Calculated properties

formula; space group; system; functional; remark; result; measured
BaMoS4; I4_1/a; uniaxial strain ∥ [001]: -2%; PET-MAD-S 1.6+D3(BJ) (machine-learned potential); -; "total energy per atom referenced to zero strain 1.180 meV/atom; σ (uniaxial, tension positive) -0.688 GPa"; -
Mg2SnGeO6; R3; pressure: 8 GPa; PBEsol; -; volume per atom 10.1 Å³ per atom; -
BaSrZr2O6; Amm2; -; PBEsol; -; "a 8.318 angstrom; b 5.884 angstrom; c-axis lattice parameter 5.898 angstrom; mass per unit volume 5.792 g/cm3; average distance from each atom to its closest neighbor 2.212 angstrom; shortest O–neighbor distance in the first coordination shell 2.057 angstrom"; -
CrFe2Al; Fm-3m; -; PBE; -; net spin moment 0.00 μ_B/atom; saturation moment per atom = 0.417 μB (L2_1)
MoO3; Cmcm; -; LDA; doubtful: it includes the strain energy of another functional's geometry; ΔHf -2.23 eV per atom; MoO3 (orthorhombic, Pnma): formation enthalpy = -745.17 kJ/mol (298.15 K, combustion calorimetry)
MoTaTe4; P-3m1; -; rev-vdW-DF2; -; volume per atom 26.1 Å³ per atom; -
NbW3; Cmmm; -; WC; -; "average DOS within approximately ±0.2 eV of the Fermi level 0.396 states/eV per atom; ⟨vF⟩ 7.425 10⁵ m/s"; -
Pt3PdGeSi3; Pm; -; PET-OMat-S (machine-learned potential); -; "GH 56.79 GPa; Hill-averaged Young's modulus 151.9 GPa; polycrystalline Poisson's ratio ν (Hill average) 0.338; aggregate compressional wave velocity VP 4.538 km s⁻¹; transverse acoustic velocity vT in polycrystalline form 2.246 km s⁻¹; elastic Debye temperature θD 300.1 K"; -
CdZnSeTe; R3m; +1.5% strain along the [1-100] axis, no transverse cell relaxation; Stillinger-Weber (force field); without LO-TO splitting; highest-frequency Γ mode without LO–TO splitting 294 1/cm; -
InGaZnO4; R3m; +2% biaxial (0001) strain at constant perpendicular cell length; CHGNet 0.3.0 (machine-learned potential); -; "total energy per atom referenced to zero strain 9.070 meV/atom; direction-averaged in-plane stress σip (positive for tension) 5.629 GPa"; -
PbTaCSn; R3m; -; r2SCAN+rVV10; -; volume per atom 22.3 Å³ per atom; -
ScTaO4; P-4m2; -; LDA (VWN); doubtful; average electron effective mass 0.64 m_e; -
BN; P63/mmc; +3.6% biaxial strain in the (0001) plane; non-SCC DFTB+LJ (tight binding); -; average electron effective mass 0.69 m_e; -
W3Mo2; C2/m; -; PBEsol; -; "shortest Mo–neighbor distance in the first coordination shell 2.722 angstrom; longest Mo bond length in the first coordination shell 2.725 angstrom"; -
Al4C2TeSe; R3m; -; PBEsol; -; volume per atom 17.7 Å³ per atom; -
Sn2SSe3; P3m1; -2.25% equibiaxial strain in (0001); mBJ; doubtful; hole effective mass (harmonic mean over directions) 0.603 m_e; -